First-principles data

When CoFeSi in Pnma (compare: mixture) is calculated with BEEF-vdW, the formation energy in BEEF-vdW is -0.330 eV per atom, the spread of the formation energy over BEEF-vdW's ensemble is 0.140 eV per atom, the spread of the energy above the mixture of its competing phases is 12 meV per atom and the share of the ensemble in which it lies below the mixture of its competing phases is 0.00 %. We ran BEEF-vdW on CaCdSn in P-62m (compare: structure) and found that its formation energy in BEEF-vdW is -0.481 eV per atom, its spread of the formation energy over BEEF-vdW's ensemble is 0.095 eV per atom, its spread of the energy above the lower structure in its try's report is 17 meV per atom and its share of the ensemble in which it lies below the lower structure in its try's report is 46 %. We ran BEEF-vdW on N4ScZr3 in Pm-3m (compare: mixture) and found that its formation energy in BEEF-vdW is -1.745 eV per atom, its spread of the formation energy over BEEF-vdW's ensemble is 0.238 eV per atom, its spread of the energy above the mixture of its competing phases is 6 meV per atom and its share of the ensemble in which it lies below the mixture of its competing phases is 53 %. We ran BEEF-vdW on Hf2N3Zr2 in C2/m (compare: mixture) and found that its formation energy in BEEF-vdW is -1.444 eV per atom, its spread of the formation energy over BEEF-vdW's ensemble is 0.197 eV per atom, its spread of the energy above the mixture of its competing phases is 12 meV per atom and its share of the ensemble in which it lies below the mixture of its competing phases is 5 %. We ran BEEF-vdW on CoSbV in F-43m (compare: mixture) and found that its formation energy in BEEF-vdW is -0.106 eV per atom, its spread of the formation energy over BEEF-vdW's ensemble is 0.151 eV per atom, its spread of the energy above the mixture of its competing phases is 42 meV per atom and its share of the ensemble in which it lies below the mixture of its competing phases is 5 %.